Computed values

crystal  space group  functional  result
MgHgSe₂  No. 156  GW (G0W0 from PBE)  computed band gap E_g 0.69 eV
In₃PAs₂  No. 156  MS2  atomic volume 27.3 Å^3/atom